Compound	Case	Theory	Remark	Result
(101) surface of α-cristobalite SiO2 with a single-silanol density of 4.9 nm⁻²	C atom (in C2H5Zn; bonded to 2 H, C and Zn) of the adsorbed product of the step O-SiMe3* + ZnEt2 → O-ZnEt* + SiMe3Et (earlier: SiMe3(NMe2) binds at O-H and loses NMe2 as HNMe2), surface coverage 0.61 nm⁻²	r2SCAN ΔSCF on r2SCAN+rVV10 geometries	its lab check passed, but had no case like this; the product may have lower forms	carbon 1s ionisation energy referred to the adsorbate-free surface's vacuum level after calibration against a single measured line 289.69 eV
dissociation of adsorbed SiClCH2CHCH2 into adsorbed SiCH2CHCH2 and an adsorbed Cl atom on Si-terminated PtSi(011) (axes b < a < c)	-	harmonic transition-state theory on rev-vdW-DF2	this method missed its lab check on barriers; the barrier may be far too high, as the path may not begin at the reactant's lowest pose	log10(k_1/s⁻¹), forward step, T = 200 °C 6.4; log10(k_1/s⁻¹), forward step, T = 300 °C 7.5; log10(k_1/s⁻¹), forward step, T = 400 °C 8.3; log10 of the reverse rate constant in s⁻¹ at 300 °C, per site at unit coverages 5.5